PBE0+SOC gives hexagonal BaPdS3 (P63/mmc, #194) a theoretical energy band gap of 1.49 eV. r2SCAN meta-GGA predicts that monoclinic Cu2NiSnO4 (P2/m, #10) (ferromagnetic alignment) has a theoretical energy band gap of 0.87 eV. DFT-LDA gives tetragonal TiSiO4 (I41/a, #88) (+4.5% [110] uniaxial strain) a theoretical energy band gap of 2.23 eV. PBEsol+U gives rhombohedral ZnH12TeO9 (R3, #146) (P = 3 GPa) a theoretical energy band gap of 4.36 eV. B1WC predicts that rhombohedral CaReF6 (R-3, #148) (uniaxial ε_[0001] = -2.4%, ε⊥ = 0) has a theoretical energy band gap of 3.56 eV. GGA-PBEsol gives tetragonal Ba2FeNbO6 (P4/mmm, #123) (starting from the monoclinic Cm structure) a theoretical energy band gap of 0.00 eV. HSE06+D3(BJ) gives triclinic C22H32Te4 (P-1, #2) a theoretical energy band gap of 1.05 eV. WC predicts that triclinic CuMnO2 (P-1, #2) (+1% [100] uniaxial strain) has a theoretical energy band gap of 0.64 eV.